| formula | symmetry | method | result | measured |
|---|---|---|---|---|
| Cu4Al3GaO8 | C2/m, no. 12 | r2SCAN meta-GGA | density ρ 5.437 g/cm3; mean distance to the closest neighbouring atom 1.878 Å; lattice parameter along the a axis 23.25 Å; lattice constant b 2.874 Å; lattice constant c 4.986 Å; conventional unit-cell parameter β 102.4 ° | - |
| Y4P4TeSe3 | Cm | DFT (PBEsol) | density ρ 5.535 g/cm3; mean distance to the closest neighbouring atom 2.692 Å; lattice parameter along the a axis 7.713 Å; lattice constant b 7.535 Å; lattice constant c 9.423 Å; conventional unit-cell parameter β 112.4 ° | - |
| BeSe2 | Pa-3, no. 205 | HSE06 hybrid DFT | density ρ 5.417 g/cm3; mean distance to the closest neighbouring atom 2.384 Å; lattice parameter along the a axis 5.894 Å; mean nearest-neighbour (NN) separation for selenium 2.345 Å | - |
| MnCu3In4 | I4/mmm, no. 139 | DFT (PBEsol) | density ρ 8.940 g/cm3; mean distance to the closest neighbouring atom 2.773 Å; lattice parameter along the a axis 6.249 Å; lattice constant c 6.704 Å; Mn–neighbour distance averaged over the 12 closest atoms 2.890 Å; Cu–neighbour distance averaged over the 12 closest atoms 2.890 Å | - |
| Co4In4Sn2BiSb | Pm, no. 6 | r2SCAN meta-GGA | density ρ 8.837 g/cm3; mean distance to the closest neighbouring atom 2.629 Å; lattice parameter along the a axis 7.564 Å; lattice constant b 4.349 Å; lattice constant c 7.644 Å; conventional unit-cell parameter β 109.3 ° | - |
| cubic barium zirconate | Pm-3m, no. 221 | HSE06 hybrid DFT | density ρ 6.229 g/cm3; mean distance to the closest neighbouring atom 2.270 Å; Ba–neighbour distance averaged over the 5 closest atoms 2.965 Å | density 6.26 g/cm³ (cubic, theoretical density) |
| TaNbPd12Zn2 | I4/mmm, no. 139 | r2SCAN meta-GGA | density ρ 11.71 g/cm3; mean distance to the closest neighbouring atom 2.748 Å; lattice parameter along the a axis 5.542 Å; lattice constant c 15.52 Å; Ta–neighbour distance averaged over the 12 closest atoms 2.750 Å; Nb–neighbour distance averaged over the 12 closest atoms 2.754 Å | - |
| Mo3Se3STe2 | Cm, no. 8 | r2SCAN+rVV10 | density ρ 6.850 g/cm3; mean distance to the closest neighbouring atom 2.530 Å; lattice parameter along the a axis 13.57 Å; lattice constant b 3.363 Å; lattice constant c 10.20 Å; conventional unit-cell parameter β 122.3 ° | - |
| Rb4IBr3F4 | Amm2 | HSE06 hybrid DFT | density ρ 3.801 g/cm3; mean distance to the closest neighbouring atom 2.578 Å; lattice parameter along the a axis 5.802 Å; lattice constant b 5.815 Å; lattice constant c 20.31 Å; I–neighbour distance averaged over the 2 closest atoms 2.460 Å | - |
| Li3AlGa2O6 | C2/m, no. 12 | DFT (PBEsol) | density ρ 4.560 g/cm3; mean distance to the closest neighbouring atom 1.985 Å; lattice parameter along the a axis 4.989 Å; lattice constant b 8.639 Å; lattice constant c 5.068 Å; conventional unit-cell parameter β 109.2 ° | - |
| Ga4Bi3SbS8 | R-3m, no. 166 | r2SCAN meta-GGA | density ρ 5.722 g/cm3; mean distance to the closest neighbouring atom 2.836 Å; lattice parameter along the a axis 8.084 Å; lattice constant c 19.75 Å; Bi–neighbour distance averaged over the 6 closest atoms 2.851 Å; Sb–neighbour distance averaged over the 6 closest atoms 2.805 Å | - |
| Ca4Ru2CoIrSn8 | Cm, no. 8 | r2SCAN meta-GGA | density ρ 7.378 g/cm3; mean distance to the closest neighbouring atom 2.770 Å; lattice parameter along the a axis 8.578 Å; lattice constant b 15.00 Å; lattice constant c 5.873 Å; conventional unit-cell parameter β 111.4 ° | - |
| Ti3Fe3As2P | P-6, no. 174 | r2SCAN meta-GGA | density ρ 7.034 g/cm3; mean distance to the closest neighbouring atom 2.374 Å; lattice parameter along the a axis 6.043 Å; lattice constant c 3.673 Å; P–neighbour distance averaged over the 9 closest atoms 2.438 Å; As–neighbour distance averaged over the 9 closest atoms 2.488 Å | - |
| Cu6Ag4ZnCd | Amm2 | r2SCAN meta-GGA | density ρ 9.538 g/cm3; mean distance to the closest neighbouring atom 2.649 Å; lattice parameter along the a axis 7.274 Å; lattice constant b 3.976 Å; lattice constant c 11.93 Å; Zn–neighbour distance averaged over the 12 closest atoms 2.704 Å | - |
| Y2Sc2Ag3Hg5 | P1, no. 1 | DFT (PBEsol) | density ρ 10.48 g/cm3; mean distance to the closest neighbouring atom 2.957 Å; lattice parameter along the a axis 5.219 Å; lattice constant b 7.472 Å; lattice constant c 7.483 Å; Ag–neighbour distance averaged over the 10 closest atoms 3.022 Å | - |
| Fe8InGaAl6 | Fmmm, no. 69 | DFT (PBEsol) | density ρ 6.878 g/cm3; mean distance to the closest neighbouring atom 2.465 Å; lattice parameter along the a axis 5.765 Å; lattice constant b 8.159 Å; lattice constant c 16.28 Å; Ga–neighbour distance averaged over the 8 closest atoms 2.493 Å | - |